Calculated properties

Task: estimate the hybrid DFT (HSE06) result for substitutional Co in Si (charge -2, spin 3/2, about Td symmetry, nucleus: Si with 4 Si at 2.35 to 2.36 Å, 7.71 Å from the atom with the most spin, mean of 12 alike) (remark: sensitive to the k-mesh; the isotropic part lacks core polarization).
Answer: isotropic hyperfine interaction with the ²⁹Si nucleus -1.44 MHz and silicon-29 dipolar hyperfine coupling constant (A∥ − A_iso)/2 -0.21 MHz